compound & symmetry & case & theory & remark & workfunction [eV] \\
\hline
Sc2ZnN & Cmcm & (001) surface, 8.8 Å film & r2SCAN+D3(BJ) & - & 3.49 \\
Fe3Ga & - & (10-10) film, about 13 Å thick, with Ni for the outermost Fe & BEEF-vdW & - & 4.84 \\
trigonal MgLaIr$_2$Ge$_2$ & P$\bar{3}$m1 & (10$\bar{1}$0) facet, slab thickness = 3.7 Å & HSE06 & doubtful & 4.67 \\
ScPdSi & Pnma & (001) surface, 3.7 Å film & HSE06 & - & 3.30 \\